6-cation-layer free-standing (10-10) slab of hexagonal wurtzite GaN (P63mc), 2×1 supercell, 3 HF adsorbed on each surface per 33 Å² cell by r²SCAN+rVV10 (remark: not checked against measurements) => mean Bader charge of NH bound to 3 cations (at the surface) -1.03 e